r2SCAN+rVV10 gives a film of TiN(100) [Fm-3m] on RbLuSe2(10-14) [R-3m] a shortest interfacial contact distance of 2.35 Å and an interface dipole Δ of 0.00181 eV. r2SCAN+rVV10 gives a film of NiSb(10-11) [P6_3/mmc] on InP(100) [F-43m] a shortest interfacial contact distance of 2.20 Å. r2SCAN+rVV10 predicts that a film of Pt2Si(101) [I4/mmm] on La2SiO5(100) [P2_1/c] has a shortest interfacial contact distance of 1.71 Å and an interface dipole Δ of 2.19 eV. r2SCAN+rVV10 predicts that a film of ZrB2(10-11) [P6/mmm] on CaSO4(001) [Cmcm] has a shortest interfacial contact distance of 2.32 Å and an interface dipole Δ of 0.416 eV. r2SCAN+rVV10 gives a film of C(0001) [P6_3/mmc] on CaGe2O5(10-1) [P-1] a shortest interfacial contact distance of 2.81 Å and an interface dipole Δ of -0.172 eV. r2SCAN+rVV10 predicts that a film of LaAlO3(01-12) [R-3c] on SrTiO3(100) [Pm-3m], fit 3 has a shortest interfacial contact distance of 1.77 Å. r2SCAN+rVV10 predicts that a film of Cu3Al(021) [Pmmn] on SrIn2P2(0001) [P6_3/mmc] has a shortest interfacial contact distance of 2.56 Å and an interface dipole Δ of 0.279 eV. r2SCAN+rVV10 predicts that Fm-3m Pt(110) on I-4 Hg2GeSe4(001), fit 2 has a shortest interfacial contact distance of 2.35 Å and an interface dipole Δ of 0.567 eV. r2SCAN+rVV10 gives a film of TiIr3(110) [Pm-3m] on GaSb(110) [F-43m], fit 2 a shortest interfacial contact distance of 2.47 Å and an interface dipole Δ of 0.261 eV. r2SCAN+rVV10 gives a film of Au(100) [Fm-3m] on NaMgAs(001) [P4/nmm] a shortest interfacial contact distance of 2.52 Å and an interface dipole Δ of 3.16 eV. r2SCAN+rVV10 gives a film of Ca(110) [Fm-3m] on BaSiN2(010) [Cmce] a shortest interfacial contact distance of 2.58 Å and an interface dipole Δ of 3.45 eV. r2SCAN+rVV10 gives a film of SrPd5(10-10) [P6/mmm] on CaSe(100) [Fm-3m] a shortest interfacial contact distance of 2.56 Å and an interface dipole Δ of 1.99 eV. r2SCAN+rVV10 gives Im-3m Ta(110) on I-4 ZnAl2Se4(100) a shortest interfacial contact distance of 2.53 Å and an interface dipole Δ of -0.824 eV. r2SCAN+rVV10 gives a film of NiB(010) [Cmcm] on BN(100) [F-43m] a shortest interfacial contact distance of 1.74 Å and an interface dipole Δ of 0.411 eV. r2SCAN+rVV10 gives a film of Cu(110) [Fm-3m] on PtAs2(110) [Pa-3] a shortest interfacial contact distance of 2.35 Å and an interface dipole Δ of -0.422 eV. r2SCAN+rVV10 gives a film of MoB(001) [I4_1/amd] on InSb(100) [F-43m], fit 2 a shortest interfacial contact distance of 2.40 Å and an interface dipole Δ of 0.571 eV. r2SCAN+rVV10 predicts that Fm-3m Ag(111) on F-43m CdS(111)A, fit 3 has a shortest interfacial contact distance of 2.76 Å and an interface dipole Δ of 0.239 eV. r2SCAN+rVV10 gives a film of Hf2Ge(101) [I4/mcm] on Rb2S3(100) [Cmc2_1] a shortest interfacial contact distance of 2.36 Å and an interface dipole Δ of -0.658 eV. r2SCAN+rVV10 predicts that a film of Ni3Se2(10-11) [R32] on TiPtSn(110) [F-43m] has a shortest interfacial contact distance of 2.34 Å and an interface dipole Δ of 0.224 eV. r2SCAN+rVV10 gives a film of NiSi2(110) [Fm-3m] on Ca2Ga2O5(010) [Ima2] a shortest interfacial contact distance of 1.69 Å and an interface dipole Δ of 0.396 eV. r2SCAN+rVV10 predicts that a film of Pt(110) [Fm-3m] on CuGaSe2(110) [I-42d] has a shortest interfacial contact distance of 2.39 Å and an interface dipole Δ of 0.593 eV. r2SCAN+rVV10 predicts that a film of TiAl3(101) [I4/mmm] on B(11-20) [R-3m] has a shortest interfacial contact distance of 2.13 Å and an interface dipole Δ of 0.900 eV. r2SCAN+rVV10 predicts that a film of TaN(100) [Fm-3m] on ScN(100) [Fm-3m] has a shortest interfacial contact distance of 2.17 Å and an interface dipole Δ of 0.141 eV. r2SCAN+rVV10 predicts that a film of Sr2Nb5O9(001) [P4/mmm] on BaHfN2(001) [P4/nmm] has a shortest interfacial contact distance of 2.17 Å and an interface dipole Δ of 2.23 eV. r2SCAN+rVV10 gives a film of TiN(100) [Fm-3m] on LaP(100) [Fm-3m] a shortest interfacial contact distance of 2.83 Å and an interface dipole Δ of -0.633 eV. r2SCAN+rVV10 predicts that a film of Sb2Te(0001) [P-3m1] on WSe2(0001) [P6_3/mmc] has a shortest interfacial contact distance of 3.58 Å and an interface dipole Δ of 0.137 eV. r2SCAN+rVV10 gives a film of ThN(100) [Fm-3m] on BN(0001) [P6_3/mmc] a shortest interfacial contact distance of 3.01 Å and an interface dipole Δ of 0.625 eV. r2SCAN+rVV10 predicts that Fm-3m Au(100) on Pnnm FeAs2(101), fit 2 has a shortest interfacial contact distance of 2.48 Å and an interface dipole Δ of 0.143 eV. r2SCAN+rVV10 gives P63/mcm Nb5N6(0001) on P63mc MgTe(10-10) a shortest interfacial contact distance of 2.08 Å and an interface dipole Δ of -0.598 eV. r2SCAN+rVV10 predicts that P-62m TaN(10-10) on Cmcm Ca3VN3(010) has a shortest interfacial contact distance of 2.21 Å and an interface dipole Δ of 2.46 eV. r2SCAN+rVV10 predicts that a film of RuAl(110) [Pm-3m] on CaF2(111) [Fm-3m] has a shortest interfacial contact distance of 1.97 Å and an interface dipole Δ of 1.07 eV. r2SCAN+rVV10 predicts that a film of Ti2O3(01-12) [R-3c] on CaMoO4(001) [I4_1/a] has a shortest interfacial contact distance of 1.86 Å and an interface dipole Δ of -1.34 eV.